First-principles data

[PBEsol+DMFT] CrMoO4 (space group R3m), 1 + 1 superlattice: maximum dynamically screened moment of a d shell in the paramagnetic state = 0.207 μ_B, largest unscreened (instantaneous) d-shell local moment = 1.817 μ_B, quasiparticle mass enhancement 1/Z = 1.425
[PET-OMAD-S (machine-learned potential)] Rb2InGaAs2H2 (space group P3m1), 2 + 2 superlattice: ΔEf = -0.35 eV/atom
[HSE] PTeS2 (space group #1): computed Eg = 1.92 eV
[GGA-PBEsol] CoPdPt6Si2Ge2 (space group #6), 1 + 1 superlattice: average bond length from Ge to its 7 closest atoms = 2.531 Å, average bond length from Si to its 7 closest atoms = 2.440 Å
[PET-OMat-S (machine-learned potential)] VCrN (space group #162), 2 + 2 superlattice: elastic constant C44 = 147.1 GPa, ν (Hill average) = 0.294, speed of sound (longitudinal, polycrystalline) = 8.077 km/s, aggregate shear-wave velocity VS = 4.362 km/s, elastic-constant Debye temperature TD = 671.4 K
[GGA-PBEsol] Ga2AsSb (space group #166): ΔEf = -0.02 eV/atom
[GGA-PBEsol] Ca2Mg2TaNbN6 (space group #5), 1 + 1 superlattice: average electron effective mass = 0.55 m0
[r²SCAN] chalcopyrite ZnSnP2 (space group #122): average volume per atom = 22.6 Å³ per atom
[PBEsol+D3(BJ)] SrH2S2, two-dimensional structure, two layers, turned 180°, H over H: EA = 1.39 eV
[RS-DDH] rhombohedral perovskite KNbO3: threshold energy for strong absorption (10 per micrometer) = 5.129 eV, power reflection coefficient at 589 nm = 13.28 %, n(589 nm) = 2.147, k (589 nm) = 0.000, n(193 nm) = 2.569, k (193 nm) = 1.379; vs lab value: KNbO3 (Amm2): refractive index = 2.33 (at 633 nm)
[GGA-PBEsol] LaSc3As2P2 (space group Cmmm), 1 + 1 superlattice: mean density of states in a window of roughly ±0.4 eV centred on EF = 0.168 states/eV per atom
[LDA (VWN)] Pd2Pt2CoNi (space group #99), 1 + 1 superlattice: magnetic moment = 0.66 μB/atom
[GGA-PBEsol] LuVCo4 (space group #216) (remark: doubtful): density = 10.19 g cm⁻³, mean nearest-neighbour distance = 2.505 Å, length of lattice vector a = 6.700 Å, average bond length from V to its 16 closest atoms = 2.809 Å
[r²SCAN+D3(BJ)] In2SeS, two-dimensional structure, two layers, turned 180°, S over Se (remark: doubtful): ionization potential = 6.04 eV
[r²SCAN+rVV10] Ni5CuIn2 (space group #166): mean density of states in a window of roughly ±0.4 eV centred on EF = 0.748 states/eV per atom
[GGA-PBEsol] Rb2SrCaP2 (space group #115): elastic-constant Debye temperature TD = 188.7 K
[GGA-PBEsol] La2Ni4InPb (space group #25), 1 + 1 superlattice: ΔEf = -0.40 eV/atom
[MS0] Mg2SnGeO6 (space group #12), 1 + 1 superlattice: average volume per atom = 10.0 Å³ per atom
[GGA-PBEsol] Y6ZnCdN2 (space group Pmma), 2 + 2 superlattice: mean density of states in a window of roughly ±0.4 eV centred on EF = 0.909 states/eV per atom
[GGA-PBEsol] TiIr2 (space group #12): K0 = 293 GPa
[SevenNet-l3i5 (machine-learned potential)] Mg4Y6AlZn (space group #13), 2 + 2 superlattice: arithmetic mean of the Voigt and Reuss shear moduli = 17.43 GPa, Hill-averaged Young's modulus = 46.55 GPa, ν (Hill average) = 0.335, speed of sound (longitudinal, polycrystalline) = 4.255 km/s, aggregate shear-wave velocity VS = 2.120 km/s, elastic-constant Debye temperature TD = 239.7 K
[MACE-MPA-0 (machine-learned potential)] RuPtCoNi2Al3 (space group #160), 2 + 2 superlattice: average volume per atom = 12.9 Å³ per atom
[MS0] Ir3Ni2 (space group R-3m): mean density of states in a window of roughly ±0.4 eV centred on EF = 0.815 states/eV per atom, spin polarization near the Fermi level = 8.07 %, highest spin moment of any atom = 0.851 μ_B
[HSE] MgCdTe2 (space group #164), 1 + 1 superlattice: average volume per atom = 27.3 Å³ per atom